Computed values

We ran r²SCAN on YAg2AsSe4 (space group P2/m) and found that its shear modulus is 21.0 GPa, its Young's modulus is 57.0 GPa, its Poisson ratio is 0.36, its density is 6.31 g/cm³, its hydrostatic bulk modulus is 64.5 GPa and its universal anisotropy index is 0.96.
When CaCO3·H2O (space group P3_1) is calculated with r²SCAN+rVV10, the shear modulus is 32.9 GPa, the Young's modulus is 82.9 GPa, the Poisson ratio is 0.26, the density is 2.51 g/cm³, the hydrostatic bulk modulus is 57.7 GPa and the universal anisotropy index is 0.08.